{"compound": "half-Heusler HfPdSn", "space_group": "F-43m, no. 216", "method": "HSE", "calculated Eg [eV]": 0.6}
{"compound": "RbZnSb", "space_group": "P63/mmc, no. 194", "method": "GGA-PBE", "calculated Eg [eV]": 0.3}